Within r2SCAN, aluminum-site germanium (Ge(Al)) in AlCaLaO4 in I4mm (1 out of 5) (remark: doubtful) is found to have a net spin moment of the cell of 0.111 μB and a largest spin moment on one atom of 0.013 μB.

Silver-site lead (Pb(Ag)) in AgBiMo2O8 in I-4 (1 out of 4) was studied in PBEsol (remark: doubtful), where its net spin moment of the cell equals 1 μB.

Nitrogen-site carbon (C(N)) (next to 1 Ga and 3 In) in GaIn2N3 in P6_3mc (16.7% C substitution) was studied in PBE (remark: doubtful), where its net spin moment of the cell equals 0.235 μB and its largest spin moment on one atom equals 0.133 μB.

A neutral aluminum antisite on the selenium site (Al(Se)) in a sheet of Al2SSe (36 atoms/cell) was studied in revPBE+D3(BJ), where its net spin moment of the cell equals 1 μB and its largest spin moment on one atom equals 0.201 μB.